First-principles data

formula  space group  functional  result
praseodymium hexaboride (PrB<sub>6</sub>)  Pm-3m, #221  r²SCAN  unscreened free-electron (Drude) plasma energy 5.93 eV; lowest plasmon excitation energy 1.97 eV; width of the transparent window on the high-energy side of the plasmon 0.30 eV; plasmonic figure of merit −ε′/ε″ at 633 nm 0.16; α<sub>s</sub> (opaque sample) 41 %; VLT (10 nm film) 85 %
ScHfZr<sub>4</sub>  Immm, #71  r²SCAN  Hf quadrupolar coupling magnitude 66.6 MHz; frequency of the uppermost Hf NQR line 13.5 MHz; main component V<sub>zz</sub> of the EFG tensor at Zr -7.97 ×10²¹ V/m²; (V<sub>xx</sub> − V<sub>yy</sub>)/V<sub>zz</sub> at the Zr site 0.03; Zr quadrupolar coupling magnitude 33.9 MHz; frequency of the uppermost Zr NQR line 10.2 MHz
AcMg4In2  R-3m  r²SCAN  real part ε<sub>1</sub> of the complex permittivity for 633 nm light -1.9; ε<sub>2</sub> at 633 nm 34
AgCuF<sub>4</sub>  I4/mcm, #140  r2SCAN shifted to the HSE06 gap  real part of the refractive index at 589 nm with the electric field perpendicular to c 3.16; refractive index n in the crystallographic c direction at λ = 589 nm 3.38
CaPd6In6  Immm  r²SCAN  density of states at the Fermi level 0.59 per eV per atom
gupeiite (triiron silicide)  -  r²SCAN  unscreened free-electron (Drude) plasma energy 6.29 eV; lowest plasmon excitation energy 21.48 eV; α<sub>s</sub> (opaque sample) 40 %; VLT (10 nm film) 15 %; average interband ε₂ between 800 and 2500 nm 10
PbHgMnCl<sub>6</sub>  P-31c, #163  r2SCAN+U+rVV10  ab-plane effective electron mass 1.8 m₀; conduction-band effective mass along c 1.6 m₀
CuAsSe<sub>2</sub>  Pnma, #62  r2SCAN+rVV10  nearest-neighbour Cu–Se distance 2.37 Å; nearest-neighbour As–Se distance 2.40 Å
C<sub>9</sub>H<sub>3</sub>BrOS<sub>2</sub>  P-1, #2  r2SCAN+rVV10  m<sub>e</sub>* 10.00 m₀
Ni<sub>5</sub>GaAl<sub>4</sub>  P4/mmm, #123  r²SCAN  occupation n_3d per Ni atom 9.0; Ni 3d-band center vs. E<sub>F</sub> (occupied states) -2.37 eV; occupation n_4s per Ga atom 1.1; Ga 4s-band center vs. E<sub>F</sub> (occupied states) -7.91 eV; occupation n_4p per Ga atom 2.4; Ga 4p-band center vs. E<sub>F</sub> (occupied states) -4.76 eV
TlCu<sub>3</sub>S<sub>3</sub>  Pm-3n, #223  r²SCAN  S 3p-band center vs. E<sub>F</sub> (occupied states) -3.54 eV
RbBi(SCN)<sub>4</sub>  P2<sub>1</sub>2<sub>1</sub>2, #18  r²SCAN  occupation n_4p per Rb atom 6.0; centre of gravity of the occupied Rb 4p states with respect to the top of the valence band -9.37 eV; occupation n_6s per Bi atom 1.9; centre of gravity of the occupied Bi 6s states with respect to the top of the valence band -9.21 eV; occupation n_6p per Bi atom 1.6; centre of gravity of the occupied Bi 6p states with respect to the top of the valence band -4.53 eV